DFT results

Within harmonic transition-state theory on r²SCAN+rVV10//rev-vdW-DF2, the reaction MoO2I2* → MoO2I* + I* on Mo(111) (remark: the same calculation in rev-vdW-DF2 missed its lab check on barriers; a bond is so stretched that an adsorbate may be little more than its pieces; it probably has a faster way to split) is found to have a log10 kf(200 °C) in s⁻¹ of 6.1, a log10 kf(300 °C) in s⁻¹ of 7.1 and a log10 kf(400 °C) in s⁻¹ of 7.9.